| Formula | Space group | Theory | Bulk modulus B0 [GPa] |
|---|---|---|---|
| monoclinic strontium calcium yttrium oxide Sr3CaY2O6 | #8 | MACE-MPA-0 (machine-learned potential) | 74 |